According to PBEsol, Ti at the Zr position in Zr2Zn3Al3 (Pmmm) (1 in every 8 substituted) has a ΔE_sub of 0.46 eV.
According to MS0, the (010) surface plane of Ag2SnSe3 (Fdd2) (slab thickness = 6.4 Å) has a CBM depth below vacuum of 5.12 eV.